Calculated properties

[MS-PBEl] B2SiGe3P2 [C2, no. 5]: formation energy referenced to the I-42d phases of BSi2P and BGe2P = 0.568 meV atom⁻¹